{"compound": "Si dangling bond (backed by two Si and one O) with added O near the interface of Al2O3 on Si(001)", "system": "bottom interface Si(001)/Al2O3, no. 2, 0.6 Å on the Si side", "method": "HISS", "remark": "one site in one model; the site was built around H, so may be tight; a lower structure may be missing; the passivant also bonds to other atoms; not checked against measurements", "binding energy E_b referenced to an isolated O atom, positive for a bound state, with the defect charge unchanged at -1 [eV]": 7.69, "binding energy referenced to a single O atom in vacuum (p-type limit with E_F at the Si VBM, positive for exothermic binding) [eV]": 6.50, "oxygen binding energy referenced to the free atom for a Fermi level in the middle of the silicon band gap (positive when bound) [eV]": 7.61, "oxygen binding energy referenced to the free atom for a Fermi level at the silicon conduction band edge (positive when bound) [eV]": 7.69}
{"compound": "ring-opening step cyclo[C(O)CCHCHCHCCHCH]* -> CHCHCCHCHCHCCO* on the Rh(100) surface", "method": "harmonic transition-state theory on rev-vdW-DF2", "remark": "this method missed its lab check on barriers", "decadic logarithm of the forward rate coefficient in s⁻¹ at 200 °C": 5.3, "decadic logarithm of the forward rate coefficient in s⁻¹ at 300 °C": 6.7, "decadic logarithm of the forward rate coefficient in s⁻¹ at 400 °C": 7.7, "log10 k_r (s⁻¹) for the reverse reaction at 300 °C": -4.3}
{"compound": "diffusion of the interstitial O in bulk Al3Sc", "method": "RPBE+D4", "remark": "the same calculation in r2SCAN missed its lab check", "activation barrier for migration [eV]": 0.43}
{"compound": "monoclinic-phase (001) HfO2 on top of a-SiO2", "system": "O atom (bonded to 4 Hf at 1.95 to 2.36 Å; 3.0 Å from the defect's centre; 2.7 Å into the monoclinic HfO2 from the interface) at an O vacancy (charge +2; 3.5 Å into the monoclinic HfO2 from the interface) in a stack", "method": "r2SCAN ΔSCF on HSE06 geometries", "remark": "atoms' shifts narrowly missed their lab check; one small model of the interface; atoms move off their sites; the defect has rebonded away from its first site", "O 1s chemical shift relative to the same atom in the absence of the defect [eV]": 1.28}